Simulation summary

infinite-layer SrCuO2 (P4/mmm) by DFT (r2SCAN) => bulk modulus 124 GPa
CaMoO3 (Pnma) by r²SCAN+U+rVV10 => bulk modulus 182 GPa
ye'elimite (Ca₄Al₆O₁₂(SO₄)) (No. 217) by DFT (r2SCAN) => shear modulus 28 GPa, Young's modulus 77 GPa
C (Fd-3m) by r²SCAN+rVV10 => density 3.54 g/cm³, energy above competing phases 72 meV/atom, cohesive energy 7.64 eV/atom [measured: density 3.51 g/cm³ (diamond, 298 K, type I), cohesive energy 711 kJ/mol (diamond, 0 K)]
hexagonal Ni₂SbTe (No. 187) by DFT (PBEsol) => shear modulus 49 GPa, Young's modulus 130 GPa
orthorhombic ZrFe₆Ga₆ (No. 71) by DFT (r2SCAN) => net moment 1.07 μB per atom
triclinic AgFe₂Mo₃O₁₂ (No. 2) by r²SCAN+U => bulk modulus 51 GPa
hexagonal NaBr (112̄0) surface (No. 194) by DFT (r2SCAN) => surface energy 0.16 J/m² [measured: NaBr (Fm-3m): surface energy 0.178 J/m² ((001) face, extrapolated to 0 K, cleavage or contact angle)]
orthorhombic Ga(SH)S (No. 33) by hybrid DFT (HSE06) => calculated band gap 3.79 eV
tetragonal Hf₅TaOs₄ (No. 123) by DFT (r2SCAN) (remark: with spin-orbit coupling) => energy above competing phases 41 meV/atom
BaSc2Si3O10 (P21/m) by diffusion Monte Carlo on cohesion (with LDA's fixed nodes) => cohesive energy by diffusion Monte Carlo 6.672 eV per atom
trigonal Na₂MoF₆ (No. 162) by r²SCAN+U (remark: the magnetic order is undecided) => net moment 0.22 μB per atom